First-principles data

compound; space group; theory; result
Cu2O(AsO4); Pc; r2SCAN shifted to the HSE06 gap; "refractive index at long wavelengths 2.86; electronic permittivity 8.19; refractive index at 589 nm 2.82; birefringence at long wavelengths 0.476; birefringence at 589 nm 0.744; onset of direct absorption at 1 per μm 1.36 eV"
C13H19N3O2; P21; r2SCAN+rVV10 shifted to the HSE06 gap; "refractive index at long wavelengths 1.64; electronic permittivity 2.67; refractive index at 589 nm 1.66; birefringence at long wavelengths 0.103; birefringence at 589 nm 0.118; Abbe number 43"
trigonal CoAcSeO6; P312; r2SCAN+U shifted to the HSE06 gap; "refractive index at long wavelengths 2.01; electronic permittivity 4.06; refractive index at 589 nm 2.06; birefringence at long wavelengths 0.062; birefringence at 589 nm 0.075; Abbe number 30"
Rb2K2OI2; I4/mmm; r2SCAN+rVV10 shifted to the HSE06 gap; "refractive index at long wavelengths 1.71; electronic permittivity 2.92; refractive index at 589 nm 1.76; birefringence at long wavelengths 0.037; birefringence at 589 nm 0.049; onset of direct absorption at 1 per μm 2.71 eV"
Na2Li2PbO4; C2/m; r2SCAN shifted to the HSE06 gap; "refractive index at long wavelengths 1.84; electronic permittivity 3.37; refractive index at 589 nm 1.90; birefringence at long wavelengths 0.095; birefringence at 589 nm 0.102; Abbe number 16"
monoclinic K3TmP2O8; P21/m; r2SCAN shifted to the HSE06 gap; "refractive index at long wavelengths 1.64; electronic permittivity 2.68; refractive index at 589 nm 1.65; birefringence at long wavelengths 0.013; birefringence at 589 nm 0.014; Abbe number 75"
trigonal ordered Rb0.5Na0.5AgSe; P-3m1; r2SCAN+rVV10 shifted to the HSE06 gap; "refractive index at long wavelengths 2.55; electronic permittivity 6.51; refractive index at 589 nm 2.68; birefringence at long wavelengths 0.481; birefringence at 589 nm 0.398; onset of direct absorption at 1 per μm 1.04 eV"
monoclinic SnTiGaCl6; C2; r2SCAN+U+rVV10 shifted to the HSE06 gap; "refractive index at long wavelengths 2.04; electronic permittivity 4.17; refractive index at 589 nm 2.15; birefringence at long wavelengths 0.165; birefringence at 589 nm 0.224; onset of direct absorption at 1 per μm 2.58 eV"
trigonal PuCaTlBr6; P-31c; r2SCAN+rVV10 shifted to the HSE06 gap; "refractive index at long wavelengths 1.77; electronic permittivity 3.15; refractive index at 589 nm 1.81; birefringence at long wavelengths 0.022; birefringence at 589 nm 0.023; Abbe number 36"
orthorhombic CdLiPO4; Pna21; r2SCAN shifted to the HSE06 gap; "refractive index at long wavelengths 1.68; electronic permittivity 2.81; refractive index at 589 nm 1.69; birefringence at long wavelengths 0.010; birefringence at 589 nm 0.011; Abbe number 65"
monoclinic HgPb2O2Cl2; C2/m; r2SCAN+rVV10 shifted to the HSE06 gap; "refractive index at long wavelengths 2.22; electronic permittivity 4.92; refractive index at 589 nm 2.31; birefringence at long wavelengths 0.055; birefringence at 589 nm 0.058; Abbe number 18"
KCaSiO3(OH); P21; r2SCAN shifted to the HSE06 gap; "refractive index at long wavelengths 1.62; electronic permittivity 2.61; refractive index at 589 nm 1.63; birefringence at long wavelengths 0.017; birefringence at 589 nm 0.017; Abbe number 66"
orthorhombic K3NpO6H2; Pccn; r2SCAN shifted to the HSE06 gap with spin–orbit coupling; "refractive index at long wavelengths 1.70; electronic permittivity 2.87; refractive index at 589 nm 1.73; birefringence at long wavelengths 0.096; birefringence at 589 nm 0.102; Abbe number 25"
orthorhombic BiMgSr2Sb; Cmc21; r2SCAN shifted to the HSE06 gap with spin–orbit coupling; "refractive index at long wavelengths 3.13; electronic permittivity 9.80; refractive index at 589 nm 4.08; birefringence at long wavelengths 0.072; birefringence at 589 nm 0.154; onset of direct absorption at 1 per μm 1.15 eV"
orthorhombic ULaRbS4; Imma; r2SCAN+rVV10 shifted to the HSE06 gap; "refractive index at long wavelengths 2.07; electronic permittivity 4.27; refractive index at 589 nm 2.16; birefringence at long wavelengths 0.092; birefringence at 589 nm 0.153; onset of direct absorption at 1 per μm 2.77 eV"
tetragonal KBrF; I4/mmm; r2SCAN+rVV10 shifted to the HSE06 gap; "refractive index at long wavelengths 1.76; electronic permittivity 3.11; refractive index at 589 nm 1.82; birefringence at long wavelengths 0.626; birefringence at 589 nm 0.733; onset of direct absorption at 1 per μm 4.66 eV"
rhombohedral Ba2NAt; R-3m; r2SCAN+rVV10 shifted to the HSE06 gap; "refractive index at long wavelengths 2.37; electronic permittivity 5.62; refractive index at 589 nm 2.59; birefringence at long wavelengths 0.019; birefringence at 589 nm 0.022; onset of direct absorption at 1 per μm 2.39 eV"
monoclinic Zn2K2Si8O19; C2; r2SCAN shifted to the HSE06 gap; "refractive index at long wavelengths 1.55; electronic permittivity 2.40; refractive index at 589 nm 1.56; birefringence at long wavelengths 0.008; birefringence at 589 nm 0.008; Abbe number 77"
hexagonal calcium hydroxychloride; P63mc; r2SCAN shifted to the HSE06 gap; "refractive index at long wavelengths 1.67; electronic permittivity 2.79; refractive index at 589 nm 1.69; birefringence at long wavelengths 0.005; birefringence at 589 nm 0.006; Abbe number 52"
monoclinic RuKCsO4; P21/m; r2SCAN shifted to the HSE06 gap; "refractive index at long wavelengths 1.86; electronic permittivity 3.44; refractive index at 589 nm 1.92; birefringence at long wavelengths 0.058; birefringence at 589 nm 0.074; onset of direct absorption at 1 per μm 2.74 eV"
monoclinic Bi2LaBaSe6; P21/c; r2SCAN+rVV10 shifted to the HSE06 gap; "refractive index at long wavelengths 3.38; electronic permittivity 11.4; refractive index at 589 nm 4.42; birefringence at long wavelengths 0.508; birefringence at 589 nm 1.404; onset of direct absorption at 1 per μm 1.48 eV"
rhombohedral Cd3CeCs2F12; R-3m; r2SCAN shifted to the HSE06 gap; "refractive index at long wavelengths 1.47; electronic permittivity 2.15; refractive index at 589 nm 1.48; birefringence at long wavelengths 0.002; birefringence at 589 nm 0.001; Abbe number 46"
orthorhombic GaSBr; Pca21; r2SCAN+rVV10 shifted to the HSE06 gap; "refractive index at long wavelengths 2.11; electronic permittivity 4.47; refractive index at 589 nm 2.19; birefringence at long wavelengths 0.035; birefringence at 589 nm 0.043; Abbe number 20"
orthorhombic PbNa4Cl6; Cmcm; r2SCAN shifted to the HSE06 gap; "refractive index at long wavelengths 1.76; electronic permittivity 3.11; refractive index at 589 nm 1.80; birefringence at long wavelengths 0.053; birefringence at 589 nm 0.058; Abbe number 29"